r2SCAN run on CuTaS3 [Pnma], at 600 K finished: median velocity of phonons carrying heat along the best-conducting direction = 2.2 km s⁻¹, median relaxation time of heat-carrying phonons along the highest-κ direction = 15 ps
r2SCAN+SOC run on ScInS2 [R3m], positive charge carriers (holes) (remark: The undoped crystal's own electrons and holes change the coefficient by 10 μV/K or more up to 10¹⁸ per cm³ at 600 K and up to 10¹⁹ at 900 K, and the second set's often at heavier doping and lower temperature too. Those values hang on the gap, and on giving electrons and holes the same relaxation time. r2SCAN usually makes a gap too narrow. HSE06 gives these bands a gap of 0.88 eV) finished: thermopower at room temperature for a doping level of 1e+18 cm⁻³ = 388 uV/K, thermopower at room temperature for a doping level of 1e+19 cm⁻³ = 199 uV/K, thermopower at room temperature for a doping level of 1e+20 cm⁻³ = 60 uV/K